First-principles data

Q: What does TM give for Sc$_4$PSe$_3$ (Pm$\bar{3}$m) ((111) biaxial strain, ε = -2%) (remark: doubtful)?
A: The density of electronic states g(E) within roughly 0.2 eV on either side of the Fermi level is 0.446 states/eV per atom.

Task: estimate the BEEF-vdW result for Mn$_2$InB$_2$ (Cmmm).
Answer: density of electronic states g(E) within roughly 0.2 eV on either side of the Fermi level 0.686 states/eV per atom

Q: What does r2SCAN+SOC give for CaAu$_2$Si (R$\bar{3}$m) (with the lattice vectors of CaCu$_2$Si)?
A: The density of electronic states g(E) within roughly 0.2 eV on either side of the Fermi level is 0.362 states/eV per atom and the mean carrier speed at the Fermi energy is 8.289 10⁵ m/s.

Task: estimate the WC result for CoCu (Pm$\bar{3}$m).
Answer: density of electronic states g(E) within roughly 0.2 eV on either side of the Fermi level 0.905 states/eV per atom, mean carrier speed at the Fermi energy 3.222 10⁵ m/s, spin polarisation in the vicinity of the Fermi level -66.10 % and maximum local spin moment 1.463 μ_B